First-principles data

When cubic PtMn3 in No. 221 (spins up-up-down) is calculated with r2SCAN+SOC (remark: doubtful: it includes the strain energy of another functional's geometry), the energy relative to the ferromagnetically initialized state is -629.1 meV per Mn atom.